First-principles data

Ta-doped Σ19(331)[11̄0] symmetric tilt GB of fcc Cu, Cu substitutional site, 2.3 Å off the boundary plane, 1 solute/1.11 nm² by r2SCAN (remark: this method missed its lab check) -> E_seg vs. substitutional solute in bulk Cu (E_seg < 0: segregation favored) -0.52 eV